DFT results

BaZrAg<sub>2</sub>Sb<sub>4</sub> (P4mm, No. 99) | PET-OMAD-S (machine-learned potential) | C44: 31.04 GPa